Simulation summary

When Cd12S10TeSe (No. 1) is calculated with DFT-LDA (remark: doubtful: it includes the strain energy of another functional's geometry), the energy of mixing from Cd6S5Se and Cd6S5Te in the Cm structure is -0.059 meV/atom.